Relaxed structures from a DFT study of an adatom of Si on free-standing monolayer WSi2N4

They can include metastable forms and reference structures, such as a clean host or a free molecule. Learned potentials proposed many of the starting structures, and made any amorphous part.

A slab (N144Si73W36, charge -2), relaxed in HSE06:
253
Lattice="17.3367 0 0 -8.6683 15.014 0 0 0 23" pbc="T T F"
N 1.444 0.837 6.537
N 4.333 0.837 6.537
N 7.224 0.837 6.536
N 10.114 0.837 6.537
N 13.003 0.837 6.537
N 15.892 0.844 6.516
N 0 3.34 6.535
N 2.889 3.338 6.537
N 5.779 3.339 6.535
N 8.669 3.339 6.535
N 11.558 3.338 6.537
N 14.447 3.34 6.535
N -1.445 5.842 6.535
N 1.444 5.841 6.535
N 4.334 5.841 6.534
N 7.224 5.841 6.534
N 10.113 5.841 6.534
N 13.003 5.841 6.535
N -2.889 8.344 6.534
N 0 8.344 6.534
N 2.889 8.343 6.534
N 5.779 8.344 6.533
N 8.668 8.344 6.533
N 11.558 8.343 6.534
N -4.334 10.846 6.535
N -1.445 10.847 6.535
N 1.444 10.846 6.535
N 4.333 10.845 6.532
N 7.224 10.846 6.532
N 10.114 10.845 6.532
N -5.778 13.348 6.535
N -2.89 13.349 6.537
N 0 13.349 6.537
N 2.888 13.348 6.535
N 5.773 13.346 6.514
N 8.674 13.346 6.514
Si -0.003 1.669 7.049
Si 2.886 1.669 7.048
Si 5.777 1.67 7.044
Si 8.67 1.67 7.044
Si 11.561 1.669 7.048
Si 14.45 1.669 7.049
Si -1.445 4.171 7.045
Si 1.442 4.171 7.045
Si 4.332 4.172 7.043
Si 7.224 4.173 7.041
Si 10.115 4.172 7.043
Si 13.005 4.171 7.045
Si -2.889 6.675 7.042
Si 0 6.675 7.042
Si 2.889 6.676 7.041
Si 5.779 6.677 7.041
Si 8.669 6.677 7.041
Si 11.558 6.676 7.041
Si -4.335 9.179 7.042
Si -1.445 9.178 7.042
Si 1.445 9.179 7.042
Si 4.334 9.18 7.042
Si 7.224 9.181 7.043
Si 10.113 9.18 7.042
Si -5.781 11.682 7.044
Si -2.89 11.681 7.043
Si 0.001 11.681 7.043
Si 2.891 11.681 7.044
Si 5.779 11.683 7.045
Si 8.668 11.683 7.045
Si -7.227 14.182 7.048
Si -4.337 14.182 7.046
Si -1.445 14.182 7.044
Si 1.448 14.182 7.046
Si 4.337 14.182 7.048
Si 7.224 14.183 7.012
N 7.224 14.184 8.724
N -0.004 1.672 8.772
N 2.888 1.67 8.774
N 5.778 1.67 8.77
N 8.669 1.67 8.77
N 11.559 1.67 8.774
N 14.451 1.672 8.772
N -1.445 4.174 8.771
N 1.444 4.172 8.771
N 4.334 4.172 8.769
N 7.224 4.172 8.769
N 10.114 4.172 8.769
N 13.004 4.172 8.771
N -2.889 6.676 8.77
N 0 6.676 8.77
N 2.889 6.676 8.768
N 5.779 6.675 8.768
N 8.668 6.675 8.768
N 11.558 6.676 8.768
N -4.334 9.178 8.769
N -1.445 9.178 8.769
N 1.444 9.178 8.769
N 4.334 9.179 8.768
N 7.224 9.178 8.769
N 10.113 9.179 8.768
N -5.779 11.681 8.77
N -2.89 11.68 8.77
N 0 11.68 8.77
N 2.889 11.681 8.77
N 5.776 11.683 8.767
N 8.671 11.683 8.767
N -7.225 14.18 8.771
N -4.337 14.183 8.772
N -1.445 14.182 8.771
N 1.448 14.183 8.772
N 4.336 14.18 8.771
W 2.881 0.001 10.02
W 5.777 0.002 10.014
W 8.67 0.002 10.014
W 11.566 0.001 10.02
W -1.445 2.501 10.019
W 1.441 2.5 10.019
W 4.332 2.503 10.014
W 7.224 2.504 10.013
W 10.115 2.503 10.014
W 13.006 2.5 10.019
W -2.889 5.006 10.014
W 0 5.006 10.014
W 2.888 5.006 10.012
W 5.778 5.007 10.012
W 8.669 5.007 10.012
W 11.559 5.006 10.012
W -4.334 7.51 10.012
W -1.445 7.51 10.013
W 1.445 7.51 10.012
W 4.334 7.511 10.011
W 7.224 7.512 10.011
W 10.113 7.511 10.011
W -5.781 10.014 10.013
W -2.89 10.013 10.013
W 0 10.013 10.013
W 2.891 10.014 10.013
W 5.781 10.017 10.013
W 8.666 10.017 10.013
W -4.337 12.515 10.015
W -1.445 12.514 10.014
W 1.447 12.515 10.015
W 4.339 12.517 10.017
W 7.224 12.545 10.006
W 10.108 12.517 10.017
W 5.806 15.001 10.011
W 8.641 15.001 10.011
N 7.224 14.182 11.173
N -0.012 1.661 11.268
N 2.889 1.671 11.257
N 5.779 1.671 11.255
N 8.668 1.671 11.255
N 11.558 1.671 11.257
N 14.459 1.66 11.268
N -1.445 4.177 11.256
N 1.446 4.176 11.255
N 4.334 4.174 11.254
N 7.224 4.173 11.253
N 10.113 4.174 11.254
N 13.001 4.176 11.255
N -2.89 6.677 11.255
N 0 6.677 11.255
N 2.89 6.676 11.253
N 5.779 6.676 11.252
N 8.668 6.676 11.252
N 11.557 6.676 11.253
N -4.335 9.178 11.254
N -1.445 9.178 11.255
N 1.445 9.178 11.254
N 4.335 9.176 11.252
N 7.224 9.179 11.254
N 10.112 9.176 11.252
N -5.779 11.679 11.255
N -2.889 11.68 11.256
N 0 11.68 11.256
N 2.889 11.679 11.255
N 5.785 11.692 11.259
N 8.662 11.692 11.259
N -7.243 14.176 11.27
N -4.334 14.182 11.257
N -1.445 14.182 11.255
N 1.444 14.182 11.257
N 4.353 14.176 11.27
Si -0.024 1.641 13.009
Si 14.471 1.641 13.009
Si 2.874 1.662 12.993
Si 5.774 1.668 12.988
Si 8.673 1.668 12.988
Si 11.573 1.662 12.993
Si -1.445 4.163 12.993
Si 1.438 4.167 12.989
Si 4.33 4.171 12.987
Si 7.224 4.173 12.986
Si 10.117 4.171 12.987
Si 13.009 4.167 12.989
Si -2.889 6.674 12.989
Si 0 6.674 12.989
Si 2.889 6.678 12.986
Si 5.779 6.68 12.985
Si 8.668 6.68 12.985
Si 11.558 6.678 12.986
Si -4.338 9.182 12.988
Si -1.445 9.18 12.988
Si 1.449 9.182 12.988
Si 4.339 9.191 12.985
Si 7.224 9.193 12.988
Si 10.108 9.191 12.985
Si -5.793 11.688 12.992
Si -2.894 11.683 12.989
Si 0.004 11.683 12.989
Si 2.904 11.688 12.992
Si 5.8 11.727 12.997
Si 8.647 11.727 12.997
Si -7.282 14.172 13.016
Si -4.35 14.18 12.991
Si -1.445 14.181 12.989
Si 1.46 14.18 12.991
Si 4.392 14.172 13.016
N 1.441 0.835 13.485
N 4.332 0.837 13.485
N 7.224 0.837 13.485
N 10.115 0.837 13.485
N 13.006 0.835 13.485
N 0.003 3.341 13.479
N 2.889 3.338 13.484
N 5.779 3.339 13.484
N 8.668 3.339 13.484
N 11.558 3.338 13.484
N 14.445 3.341 13.479
N -1.445 5.843 13.486
N 1.446 5.843 13.485
N 4.335 5.842 13.484
N 7.224 5.842 13.483
N 10.112 5.842 13.484
N 13.001 5.843 13.485
N -2.891 8.346 13.485
N 0.001 8.346 13.485
N 2.892 8.346 13.484
N 5.78 8.345 13.483
N 8.667 8.345 13.483
N 11.555 8.346 13.484
N -4.338 10.848 13.485
N -1.445 10.848 13.486
N 1.448 10.848 13.485
N 4.343 10.848 13.476
N 7.224 10.848 13.489
N 10.104 10.848 13.476
N -5.787 13.351 13.48
N -2.892 13.35 13.486
N 0.002 13.35 13.486
N 2.897 13.351 13.48
N 15.892 0.879 13.598
N 5.779 13.333 13.584
N 8.668 13.333 13.584
Si 7.223 14.214 14.29
Si 7.224 14.865 16.486

A slab (N144Si73W36, charge +2), relaxed in rev-vdW-DF2:
253
Lattice="17.4433 0 0 -8.7216 15.1063 0 0 0 23" pbc="T T F"
N 1.458 0.842 7.216
N 4.365 0.841 7.236
N 7.269 0.842 7.249
N 10.174 0.842 7.248
N 13.078 0.841 7.236
N 15.986 0.842 7.216
N 0 3.365 7.22
N 2.91 3.36 7.236
N 5.816 3.358 7.249
N 11.627 3.358 7.249
N 14.533 3.36 7.236
N -1.455 5.879 7.236
N 1.455 5.879 7.236
N 4.363 5.874 7.249
N 13.08 5.874 7.248
N -2.908 8.392 7.241
N 0 8.394 7.238
N 2.908 8.392 7.241
N 5.816 8.391 7.248
N 8.722 8.39 7.249
N 11.627 8.391 7.248
N -4.358 10.907 7.236
N -1.452 10.91 7.238
N 1.452 10.91 7.238
N 4.358 10.907 7.236
N 7.267 10.906 7.236
N 10.176 10.906 7.236
N -5.807 13.424 7.22
N -2.903 13.427 7.236
N 0 13.429 7.241
N 2.903 13.427 7.236
N 5.808 13.424 7.22
N 8.722 13.423 7.216
N 8.722 3.358 7.252
N 7.269 5.874 7.252
N 10.174 5.874 7.252
Si 0 1.684 7.683
Si 2.911 1.681 7.707
Si 5.817 1.681 7.729
Si 8.722 1.681 7.733
Si 11.627 1.681 7.729
Si 14.532 1.681 7.707
Si -1.455 4.201 7.709
Si 1.455 4.201 7.709
Si 4.364 4.197 7.729
Si 7.269 4.197 7.735
Si 10.174 4.197 7.735
Si 13.08 4.197 7.729
Si -2.909 6.715 7.724
Si 0 6.717 7.719
Si 2.909 6.715 7.724
Si 5.816 6.713 7.733
Si 8.722 6.713 7.735
Si 11.627 6.713 7.733
Si -4.36 9.23 7.724
Si -1.453 9.232 7.722
Si 1.453 9.232 7.722
Si 4.36 9.23 7.724
Si 7.269 9.229 7.729
Si 10.175 9.229 7.729
Si -5.811 11.746 7.709
Si -2.905 11.748 7.719
Si 0 11.749 7.722
Si 2.905 11.748 7.719
Si 5.811 11.746 7.709
Si 8.722 11.745 7.707
Si -7.264 14.265 7.683
Si -4.356 14.266 7.709
Si -1.452 14.268 7.724
Si 1.452 14.268 7.724
Si 4.356 14.266 7.709
Si 7.264 14.265 7.683
N 0 1.689 9.435
N -7.259 14.262 9.435
N 7.259 14.262 9.435
N 2.913 1.682 9.464
N 5.811 1.683 9.482
N 8.722 1.682 9.484
N 11.632 1.683 9.482
N 14.53 1.682 9.464
N -1.457 4.199 9.463
N 1.457 4.199 9.463
N 4.363 4.191 9.482
N 7.268 4.196 9.487
N 10.176 4.196 9.487
N 13.081 4.191 9.482
N -2.91 6.713 9.476
N 0 6.714 9.47
N 2.91 6.713 9.476
N 5.817 6.712 9.484
N 8.722 6.714 9.487
N 11.626 6.712 9.484
N -4.363 9.23 9.476
N -1.454 9.231 9.473
N 1.454 9.231 9.473
N 4.363 9.23 9.476
N 7.273 9.233 9.482
N 10.17 9.233 9.482
N -5.814 11.745 9.463
N -2.907 11.749 9.471
N 2.907 11.749 9.47
N 5.814 11.745 9.463
N 8.722 11.743 9.464
N 0 11.75 9.473
N -4.356 14.269 9.463
N -1.453 14.27 9.476
N 1.453 14.27 9.476
N 4.356 14.269 9.463
W 0 0 10.656
W 2.913 0.001 10.701
W 5.816 0.001 10.726
W 8.722 0.001 10.731
W 11.628 0.001 10.726
W 14.53 0.001 10.701
W -1.457 2.523 10.701
W 1.457 2.523 10.701
W 4.357 2.515 10.739
W 7.267 2.518 10.738
W 10.176 2.518 10.738
W 13.087 2.515 10.739
W -2.908 5.036 10.726
W 0 5.036 10.718
W 2.908 5.036 10.726
W 5.814 5.034 10.738
W 8.722 5.036 10.74
W 11.629 5.034 10.738
W -4.361 7.553 10.731
W -1.454 7.553 10.725
W 1.454 7.553 10.725
W 4.361 7.553 10.731
W 7.269 7.554 10.738
W 10.175 7.554 10.738
W -5.814 10.07 10.726
W -2.907 10.071 10.725
W 0 10.071 10.725
W 2.907 10.071 10.725
W 5.814 10.07 10.726
W 8.722 10.076 10.739
W -7.266 12.584 10.701
W -4.36 12.588 10.718
W -1.453 12.589 10.725
W 1.453 12.589 10.725
W 4.36 12.588 10.717
W 7.266 12.584 10.701
N 0 1.656 11.916
N -7.288 14.279 11.916
N 7.288 14.279 11.916
N 2.869 1.657 12.001
N 5.808 1.674 11.99
N 8.722 1.677 11.989
N 11.635 1.674 11.99
N 14.574 1.657 12.001
N -1.451 4.19 11.971
N 1.451 4.19 11.971
N 4.353 4.193 11.99
N 7.266 4.195 11.993
N 10.177 4.195 11.993
N 13.09 4.193 11.99
N -2.905 6.713 11.981
N 0 6.71 11.976
N 2.905 6.713 11.981
N 5.813 6.715 11.989
N 8.722 6.716 11.993
N 11.631 6.715 11.989
N -4.361 9.234 11.981
N -1.454 9.232 11.978
N 1.454 9.232 11.978
N 4.361 9.234 11.981
N 7.267 9.24 11.99
N 10.177 9.24 11.99
N 0 11.75 11.978
N -5.819 11.755 11.971
N -2.91 11.751 11.976
N 2.91 11.751 11.976
N 5.819 11.755 11.971
N 8.722 11.793 12
N -4.368 14.268 11.971
N -1.456 14.266 11.981
N 1.456 14.266 11.981
N 4.368 14.268 11.971
Si 0 1.736 13.59
Si -7.219 14.238 13.59
Si 7.22 14.239 13.591
Si 2.936 1.695 13.736
Si 5.823 1.682 13.733
Si 8.722 1.679 13.735
Si 11.621 1.682 13.733
Si 14.507 1.695 13.735
Si -1.461 4.212 13.709
Si 1.461 4.212 13.709
Si 4.368 4.202 13.733
Si 7.27 4.198 13.739
Si 10.173 4.198 13.739
Si 13.076 4.202 13.733
Si -2.909 6.718 13.726
Si 0 6.719 13.72
Si 2.909 6.718 13.726
Si 5.815 6.714 13.735
Si 8.722 6.712 13.739
Si 11.628 6.714 13.735
Si -4.358 9.228 13.726
Si -1.453 9.232 13.723
Si 1.453 9.232 13.723
Si 4.358 9.229 13.726
Si 7.267 9.223 13.733
Si 10.177 9.223 13.733
Si -5.805 11.735 13.709
Si -2.903 11.747 13.72
Si 0 11.749 13.723
Si 2.903 11.747 13.719
Si 5.805 11.735 13.709
Si 8.722 11.716 13.735
Si -4.344 14.266 13.709
Si -1.449 14.267 13.726
Si 1.45 14.267 13.726
Si 4.344 14.266 13.709
N 4.353 0.833 14.232
N 7.267 0.837 14.224
N 10.177 0.837 14.224
N 13.091 0.833 14.232
N 0 3.345 14.197
N 2.898 3.353 14.232
N 5.811 3.355 14.229
N 8.722 3.356 14.228
N 11.632 3.355 14.228
N 14.546 3.353 14.232
N -1.452 5.873 14.215
N 1.452 5.873 14.215
N 4.358 5.875 14.224
N 7.267 5.876 14.228
N 10.176 5.876 14.228
N 13.085 5.875 14.224
N -2.906 8.393 14.217
N 0 8.392 14.213
N 2.906 8.393 14.217
N 5.813 8.395 14.224
N 8.722 8.396 14.229
N 11.63 8.395 14.224
N -4.362 10.913 14.215
N -1.454 10.911 14.213
N 1.454 10.911 14.213
N 4.362 10.913 14.214
N 7.267 10.921 14.232
N 10.177 10.921 14.232
N -5.825 13.434 14.197
N -2.91 13.428 14.214
N 0 13.427 14.217
N 2.91 13.428 14.214
N 5.825 13.434 14.196
N 1.368 0.79 14.268
N 16.074 0.791 14.267
N 8.722 13.525 14.267
Si 0.003 0.005 15.784

A slab (N144Si73W36, charge +1, net moment 1 μB), relaxed in rev-vdW-DF2:
253
Lattice="17.4433 0 0 -8.7216 15.1063 0 0 0 23" pbc="T T F"
N 1.455 0.84 7
N 4.362 0.84 7.006
N 7.268 0.84 7.008
N 10.175 0.84 7.007
N 13.081 0.84 7.002
N 15.989 0.84 6.999
N 0 3.359 7
N 2.908 3.358 7.005
N 5.815 3.357 7.007
N 8.722 3.357 7.008
N 11.628 3.357 7.007
N 14.535 3.358 7.002
N -1.454 5.876 7.003
N 1.454 5.875 7.005
N 4.361 5.875 7.007
N 7.268 5.874 7.008
N 10.175 5.874 7.008
N 13.082 5.874 7.007
N -2.908 8.393 7.005
N 0 8.393 7.005
N 2.907 8.392 7.006
N 5.815 8.392 7.007
N 8.722 8.392 7.007
N 11.628 8.392 7.008
N -4.361 10.91 7.005
N -1.454 10.91 7.005
N 1.453 10.91 7.005
N 4.36 10.91 7.005
N 7.268 10.909 7.005
N 10.175 10.909 7.006
N -5.813 13.427 7.002
N -2.907 13.428 7.005
N 0 13.428 7.006
N 2.906 13.427 7.003
N 5.813 13.427 7
N 8.722 13.427 7
Si 0.001 1.68 7.484
Si 2.909 1.679 7.492
Si 5.815 1.679 7.497
Si 8.721 1.679 7.498
Si 11.628 1.679 7.495
Si 14.535 1.679 7.486
Si -1.454 4.198 7.488
Si 1.455 4.197 7.492
Si 4.362 4.197 7.496
Si 7.268 4.197 7.498
Si 10.175 4.197 7.498
Si 13.081 4.197 7.495
Si -2.908 6.715 7.494
Si 0 6.715 7.493
Si 2.908 6.714 7.496
Si 5.815 6.714 7.497
Si 8.721 6.713 7.498
Si 11.628 6.714 7.498
Si -4.361 9.231 7.496
Si -1.454 9.232 7.495
Si 1.453 9.232 7.495
Si 4.361 9.231 7.496
Si 7.268 9.23 7.496
Si 10.175 9.231 7.497
Si -5.814 11.748 7.494
Si -2.907 11.749 7.495
Si -0.001 11.749 7.495
Si 2.906 11.749 7.494
Si 5.814 11.748 7.492
Si 8.722 11.748 7.492
Si -7.267 14.266 7.486
Si -4.36 14.267 7.494
Si -1.454 14.267 7.496
Si 1.452 14.267 7.495
Si 4.359 14.266 7.488
Si 7.268 14.266 7.484
N 0.002 1.681 9.233
N 2.907 1.68 9.241
N 5.814 1.68 9.245
N 8.722 1.68 9.245
N 11.631 1.681 9.244
N 14.534 1.68 9.236
N -1.454 4.198 9.236
N 1.455 4.195 9.24
N 4.361 4.195 9.244
N 7.268 4.196 9.245
N 10.176 4.196 9.246
N 13.081 4.193 9.244
N -2.908 6.714 9.242
N 0 6.714 9.241
N 2.908 6.714 9.243
N 5.815 6.713 9.245
N 8.722 6.713 9.245
N 11.628 6.713 9.245
N -4.362 9.231 9.243
N -1.454 9.232 9.242
N 1.454 9.232 9.242
N 4.361 9.231 9.243
N 7.269 9.232 9.244
N 10.174 9.231 9.245
N -5.815 11.749 9.241
N -2.908 11.75 9.242
N 0 11.75 9.242
N 2.907 11.749 9.241
N 5.816 11.749 9.24
N 8.72 11.749 9.241
N -7.267 14.266 9.235
N -4.361 14.268 9.241
N -1.454 14.268 9.243
N 1.453 14.268 9.242
N 4.359 14.267 9.236
N 7.267 14.265 9.233
W 0.002 -0.001 10.478
W 2.908 0.001 10.491
W 5.814 0 10.496
W 8.721 0 10.496
W 11.628 0 10.493
W -1.453 2.521 10.481
W 1.455 2.519 10.492
W 4.36 2.518 10.498
W 7.268 2.518 10.498
W 10.176 2.518 10.498
W 13.083 2.517 10.497
W -2.908 5.036 10.493
W 0.001 5.036 10.492
W 2.908 5.036 10.495
W 5.815 5.035 10.498
W 8.722 5.035 10.498
W 11.629 5.035 10.498
W -4.361 7.553 10.496
W -1.454 7.553 10.494
W 1.454 7.553 10.495
W 4.361 7.553 10.496
W 7.268 7.553 10.498
W 10.175 7.553 10.498
W -5.815 10.071 10.495
W -2.908 10.071 10.495
W 0 10.071 10.494
W 2.907 10.071 10.495
W 5.814 10.07 10.495
W 8.721 10.071 10.497
W -7.268 12.588 10.491
W -4.361 12.589 10.494
W -1.454 12.589 10.495
W 1.453 12.589 10.494
W 4.36 12.588 10.492
W 7.268 12.587 10.492
W 5.812 15.104 10.481
N -0.016 1.668 11.737
N 14.56 1.665 11.746
N -1.455 4.193 11.742
N 1.452 4.196 11.747
N -2.907 6.713 11.748
N 0 6.713 11.747
N 2.907 6.714 11.748
N -4.361 9.232 11.748
N -1.454 9.232 11.747
N 1.453 9.232 11.748
N 4.361 9.232 11.748
N -2.908 11.75 11.747
N 0 11.75 11.747
N -5.816 11.751 11.747
N 2.908 11.75 11.747
N 5.814 11.751 11.747
N -7.273 14.27 11.74
N -4.363 14.268 11.747
N -1.454 14.267 11.748
N 1.455 14.267 11.748
N 4.363 14.27 11.742
N 7.269 14.286 11.737
N 2.901 1.675 11.752
N 5.813 1.678 11.751
N 8.722 1.678 11.751
N 11.632 1.676 11.752
N 4.36 4.196 11.75
N 7.268 4.196 11.751
N 10.177 4.195 11.752
N 13.086 4.195 11.752
N 5.814 6.714 11.75
N 8.722 6.714 11.751
N 11.63 6.714 11.751
N 7.268 9.233 11.75
N 10.175 9.233 11.75
N 8.722 11.756 11.751
Si 0.046 1.719 13.445
Si 7.257 14.207 13.446
Si 2.921 1.684 13.493
Si 5.817 1.68 13.495
Si 8.718 1.679 13.495
Si 11.616 1.682 13.493
Si 14.49 1.706 13.456
Si -1.453 4.209 13.479
Si 1.464 4.21 13.489
Si 4.365 4.2 13.494
Si 7.268 4.197 13.496
Si 10.171 4.198 13.496
Si 13.073 4.206 13.493
Si -2.909 6.719 13.491
Si 0.001 6.719 13.49
Si 2.91 6.717 13.493
Si 5.815 6.714 13.495
Si 8.721 6.713 13.496
Si 11.627 6.716 13.495
Si -4.361 9.232 13.493
Si -1.454 9.233 13.492
Si 1.453 9.232 13.492
Si 4.359 9.228 13.493
Si 7.268 9.226 13.494
Si 10.176 9.228 13.494
Si -5.813 11.747 13.49
Si -2.907 11.749 13.491
Si -0.002 11.749 13.492
Si 2.903 11.746 13.49
Si 5.808 11.732 13.488
Si 8.724 11.734 13.492
Si -7.26 14.262 13.472
Si -4.358 14.267 13.49
Si -1.454 14.267 13.493
Si 1.449 14.266 13.491
Si 4.35 14.261 13.479
N 1.444 0.839 13.993
N 4.361 0.838 13.991
N 7.267 0.839 13.989
N 10.174 0.838 13.99
N 13.086 0.838 13.994
N 0.001 3.364 13.981
N 2.907 3.359 13.99
N 5.814 3.357 13.99
N 8.721 3.357 13.991
N 11.629 3.357 13.992
N 14.539 3.354 13.994
N -1.454 5.875 13.986
N 1.454 5.879 13.988
N 4.36 5.876 13.989
N 7.268 5.875 13.99
N 10.176 5.875 13.99
N 13.083 5.877 13.991
N -2.908 8.394 13.987
N -0.001 8.393 13.986
N 2.906 8.393 13.987
N 5.813 8.392 13.989
N 8.722 8.392 13.99
N 11.629 8.393 13.989
N -4.362 10.911 13.987
N -1.455 10.911 13.986
N 1.452 10.911 13.986
N 4.357 10.908 13.988
N 7.267 10.91 13.99
N 10.176 10.91 13.991
N -5.819 13.43 13.985
N -2.909 13.428 13.987
N -0.001 13.428 13.987
N 2.907 13.428 13.986
N 5.809 13.423 13.981
N 8.718 13.435 13.992
N 16.002 0.833 14.066
Si 16.271 0.675 16.001

A slab (N144Si73W36, net moment 2 μB), relaxed in rev-vdW-DF2:
253
Lattice="17.4433 0 0 -8.7216 15.1063 0 0 0 23" pbc="T T F"
N 1.453 0.84 6.907
N 4.36 0.839 6.905
N 7.268 0.839 6.904
N 10.176 0.839 6.905
N 13.083 0.84 6.907
N 15.99 0.839 6.909
N 0 3.356 6.907
N 2.907 3.357 6.905
N 5.814 3.357 6.903
N 8.722 3.357 6.903
N 11.629 3.357 6.904
N 14.536 3.356 6.907
N -1.454 5.874 6.905
N 1.453 5.874 6.905
N 4.361 5.875 6.903
N 7.268 5.875 6.903
N 10.175 5.875 6.903
N 13.083 5.874 6.905
N -2.907 8.392 6.904
N 0 8.392 6.904
N 2.907 8.392 6.904
N 5.814 8.392 6.903
N 8.722 8.392 6.903
N 11.629 8.392 6.904
N -4.361 10.91 6.904
N -1.454 10.91 6.904
N 1.454 10.91 6.904
N 4.361 10.91 6.905
N 7.268 10.91 6.904
N 10.175 10.911 6.905
N -5.815 13.428 6.905
N -2.908 13.428 6.904
N 0 13.428 6.904
N 2.908 13.428 6.905
N 5.815 13.428 6.907
N 8.721 13.428 6.907
Si 0 1.678 7.405
Si 2.907 1.679 7.402
Si 5.814 1.679 7.401
Si 8.722 1.679 7.401
Si 11.629 1.679 7.402
Si 14.536 1.678 7.405
Si -1.454 4.196 7.403
Si 1.454 4.196 7.402
Si 4.361 4.196 7.401
Si 7.268 4.196 7.4
Si 10.175 4.196 7.401
Si 13.082 4.196 7.402
Si -2.907 6.714 7.402
Si 0 6.714 7.402
Si 2.907 6.714 7.401
Si 5.814 6.714 7.4
Si 8.722 6.714 7.4
Si 11.629 6.714 7.401
Si -4.361 9.232 7.401
Si -1.454 9.232 7.401
Si 1.454 9.232 7.401
Si 4.361 9.232 7.401
Si 7.268 9.232 7.401
Si 10.175 9.232 7.401
Si -5.815 11.749 7.402
Si -2.907 11.749 7.401
Si 0 11.749 7.401
Si 2.907 11.749 7.402
Si 5.815 11.749 7.402
Si 8.721 11.749 7.402
Si -7.268 14.267 7.403
Si -4.361 14.267 7.402
Si -1.454 14.267 7.401
Si 1.454 14.267 7.402
Si 4.361 14.267 7.403
Si 7.268 14.267 7.405
N 0 1.678 9.15
N 2.906 1.679 9.146
N 5.814 1.678 9.144
N 8.722 1.678 9.144
N 11.63 1.679 9.146
N 14.536 1.678 9.15
N -1.454 4.195 9.147
N 1.454 4.195 9.146
N 4.361 4.196 9.144
N 7.268 4.196 9.144
N 10.175 4.196 9.144
N 13.082 4.195 9.146
N -2.907 6.714 9.145
N 0 6.714 9.145
N 2.907 6.714 9.144
N 5.814 6.714 9.144
N 8.722 6.714 9.144
N 11.629 6.714 9.144
N -4.361 9.232 9.145
N -1.454 9.231 9.145
N 1.454 9.232 9.145
N 4.361 9.232 9.144
N 7.268 9.232 9.144
N 10.175 9.232 9.144
N -5.815 11.749 9.145
N -2.907 11.749 9.145
N 0 11.749 9.145
N 2.907 11.749 9.145
N 5.816 11.75 9.146
N 8.72 11.75 9.146
N -7.269 14.268 9.147
N -4.361 14.267 9.145
N -1.454 14.267 9.145
N 1.454 14.267 9.145
N 4.362 14.268 9.147
N 7.268 14.267 9.15
W 0.001 0 10.402
W 2.908 0 10.398
W 5.815 0 10.398
W 8.721 0 10.398
W 11.628 0 10.398
W 14.535 0 10.402
W -1.454 2.518 10.402
W 1.454 2.518 10.402
W 4.361 2.518 10.398
W 7.268 2.518 10.397
W 10.175 2.518 10.398
W 13.082 2.518 10.402
W -2.908 5.036 10.398
W 0 5.036 10.398
W 2.908 5.036 10.398
W 5.815 5.036 10.397
W 8.721 5.036 10.397
W 11.628 5.036 10.398
W -4.361 7.553 10.398
W -1.454 7.553 10.398
W 1.454 7.553 10.398
W 4.361 7.553 10.397
W 7.268 7.553 10.397
W 10.175 7.553 10.397
W -5.814 10.071 10.398
W -2.907 10.071 10.398
W 0 10.071 10.398
W 2.907 10.071 10.398
W 5.815 10.07 10.398
W 8.721 10.07 10.398
W -7.268 12.588 10.398
W -4.361 12.589 10.398
W -1.454 12.589 10.398
W 1.454 12.589 10.398
W 4.361 12.588 10.398
W 7.268 12.588 10.402
N 7.268 4.196 11.65
N 5.815 6.714 11.65
N 8.721 6.714 11.65
N -0.006 1.675 11.66
N 2.91 1.679 11.651
N 5.815 1.679 11.65
N 8.721 1.679 11.65
N 11.626 1.679 11.651
N 14.542 1.675 11.66
N -1.454 4.198 11.651
N 1.455 4.198 11.651
N 4.361 4.197 11.65
N 10.175 4.197 11.65
N 13.081 4.198 11.651
N -2.908 6.714 11.651
N 0 6.714 11.651
N 2.908 6.714 11.65
N 11.628 6.714 11.65
N -4.361 9.231 11.651
N -1.454 9.232 11.651
N 1.454 9.232 11.651
N 4.361 9.231 11.65
N 7.268 9.231 11.65
N 10.175 9.231 11.65
N -5.814 11.749 11.651
N -2.907 11.749 11.651
N 0 11.749 11.651
N 2.907 11.749 11.651
N 5.814 11.747 11.651
N 8.723 11.747 11.651
N -7.267 14.266 11.651
N -4.36 14.267 11.651
N -1.454 14.267 11.651
N 1.453 14.267 11.651
N 4.359 14.266 11.651
N 7.268 14.274 11.66
Si 0.025 1.693 13.399
Si 2.914 1.679 13.396
Si 5.816 1.679 13.394
Si 8.72 1.679 13.394
Si 11.622 1.679 13.396
Si 14.511 1.693 13.399
Si -1.454 4.202 13.394
Si 1.457 4.202 13.396
Si 4.362 4.197 13.394
Si 7.268 4.197 13.394
Si 10.174 4.197 13.394
Si 13.079 4.202 13.396
Si -2.908 6.715 13.395
Si 0 6.715 13.395
Si 2.908 6.715 13.394
Si 5.815 6.714 13.394
Si 8.721 6.714 13.394
Si 11.628 6.715 13.394
Si -4.361 9.232 13.395
Si -1.454 9.232 13.395
Si 1.453 9.232 13.395
Si 4.36 9.23 13.394
Si 7.268 9.23 13.395
Si 10.176 9.23 13.394
Si -5.813 11.748 13.395
Si -2.907 11.749 13.395
Si 0 11.749 13.395
Si 2.906 11.748 13.395
Si 5.811 11.743 13.396
Si 8.725 11.743 13.396
Si 7.268 14.238 13.399
Si -7.263 14.264 13.394
Si -4.359 14.267 13.395
Si -1.454 14.267 13.395
Si 1.452 14.267 13.395
Si 4.356 14.264 13.394
N 1.462 0.837 13.888
N 4.364 0.839 13.892
N 7.268 0.839 13.891
N 10.172 0.839 13.892
N 13.074 0.837 13.888
N 15.99 0.839 13.925
N 0.002 3.366 13.888
N 2.909 3.358 13.891
N 5.815 3.357 13.891
N 8.721 3.357 13.891
N 11.627 3.358 13.891
N 14.534 3.366 13.888
N -1.454 5.878 13.892
N 1.455 5.878 13.892
N 4.361 5.875 13.891
N 7.268 5.875 13.891
N 10.175 5.875 13.891
N 13.081 5.878 13.892
N -2.907 8.393 13.891
N 0 8.393 13.891
N 2.907 8.393 13.891
N 5.814 8.392 13.891
N 8.722 8.392 13.891
N 11.629 8.392 13.891
N -4.36 10.91 13.891
N -1.454 10.91 13.891
N 1.453 10.91 13.891
N 4.359 10.907 13.892
N 7.268 10.908 13.891
N 10.177 10.907 13.892
N -5.812 13.426 13.892
N -2.906 13.427 13.891
N -0.001 13.427 13.891
N 2.905 13.426 13.892
N 5.808 13.421 13.888
N 8.728 13.421 13.888
Si 15.99 0.838 16.097
